DFT results

Formula & Space group & Case & Theory & Workfunction [eV] \\
\hline
orthorhombic Rh$_{5}$CuAl$_{6}$ & Immm & (001) facet, 12.8 Å thick film & r2SCAN & 4.80 \\